First-principles data

Q: What does PBEsol give for Co4Pt5In (space group P4/mmm, No. 123)?
A: The magnetic moment is 0.91 Bohr magnetons per atom.